Calculated properties

formula & functional & remark & formation energy in the neutral charge state (chemical potentials from bcc Fe and α-S) [eV] \\
\hline
Fe_S in free-standing monolayer 2H-MoS$_2$ & r2SCAN+rVV10 & not checked against measurements & 4.09 \\